DFT results

Within rev-vdW-DF2, a 3-layer stack of MoSi2N4 in AbBcBbA BcCaCcB CbBaBbC stacking (sites labeled bottom to top, uppercase for anions and lowercase for cations) (remark: not checked against measurements) is found to have an in-plane lattice parameter a constrained to the monolayer value of 2.903 Å, an interlayer binding energy per unit area per interface of 24.17 meV/Å², a Δφ (electrostatic potential in vacuum, above minus below) of 136.3 mV and a vertical 2D polarization (up is positive) of 1.207 pC/m. Within rev-vdW-DF2, a vertical heterostructure of MoS₂, WS₂ and MoS₂ monolayers stacked AbA CaC AbA from the bottom up (stacking written from the bottom layer up, anion sites capitalized, lattice mismatch fully accommodated by strain) (remark: not checked against measurements) is found to have a lattice constant a of 3.166 Å, an interlayer binding energy per unit area per interface of 22.51 meV/Å², a Δφ (electrostatic potential in vacuum, above minus below) of 0.0 mV and a vertical 2D polarization (up is positive) of 0.000 pC/m.